{"formula": "cubic LiCoC4O4", "sg": "P-43m, No. 215", "xc": "GLLB-SC", "theoretical band gap [eV]": 6.4}
{"formula": "tetragonal B2CS", "sg": "I-42d, No. 122", "xc": "HSE06 hybrid DFT", "theoretical band gap [eV]": 2.2}
{"formula": "orthorhombic VCr2InB4", "sg": "Pmmm, No. 47", "xc": "optB86b-vdW", "theoretical band gap [eV]": 0.0}
{"formula": "MgCd2SnO4", "sg": "Imm2", "case": "at 5 GPa", "xc": "vdW-DF-cx", "theoretical band gap [eV]": 0.0}
{"formula": "Zr2SnS3Se3", "sg": "P3m1", "xc": "HSE12s", "theoretical band gap [eV]": 0.9}
{"formula": "orthorhombic RhSbS", "sg": "Pmn21, No. 31", "case": "on the lattice of RhAsS", "xc": "HSE06 hybrid DFT", "theoretical band gap [eV]": 0.8}
{"formula": "NaHoO2", "sg": "R-3m", "xc": "r²SCAN0", "theoretical band gap [eV]": 6.6}
{"formula": "orthorhombic MgRuIn", "sg": "Amm2, No. 38", "case": "-3.6% biaxial strain in the (001) plane", "xc": "HSE06 hybrid DFT", "theoretical band gap [eV]": 0.0}